First-principles data

Formula; Case; Functional; Remark; Areal density of contacts between oxygen in the film and silver in the electrode [per nm²]; Shortest O(film)–Ag(electrode) distance [Å]; Mean separation of film O and electrode Ag atoms in contact across the interface [Å]; Areal density of contacts between titanium in the film and silver in the electrode [per nm²]; Shortest Ti(film)–Ag(electrode) distance [Å]; Mean separation of film Ti and electrode Ag atoms in contact across the interface [Å]
a shorted capacitor of tetragonal (P4mm) PbTiO3 (001) on SrO-ended SrRuO3(001) and under Ag(001); 17 cation planes thick, ending in TiO2, cubic perovskite SrRuO3 and fcc Ag strained to fit the film, abrupt single-domain model, polarized away from the top interface, reached by spontaneous reversal from the opposite polarity, at the interface that the polarization points away from; r2SCAN+rVV10; "not checked against measurements; the top electrode is strained by up to 5.0%"; 13.3; 2.27; 2.27; 26.6; 3.22; 3.22